Computed values

[HSE06 ΔSCF on r2SCAN geometries] melt-quenched amorphous InGaZnO4 (quench rate 3 K/ps), In atom (neighbours O at 2.13, 2.16, 2.16, 2.17, 2.25 and 2.27 Å; nearest metal Zn at 3.00 Å; 2.47 Å from the defect) at interstitial H (charge +1; as a hydroxyl; nearest metals Zn at 2.3 Å, Ga at 2.4 Å, In at 2.5 Å, In at 2.8 Å and Zn at 3.0 Å) (remark: not checked against measurements; a learned potential made the glass; includes a lasting rearrangement of the glass; without the cell's charged background, about 0.2 eV higher per unit of positive charge): In 3d XPS binding energy shift vs. the mean over In atoms in the defect-free film = -0.19 eV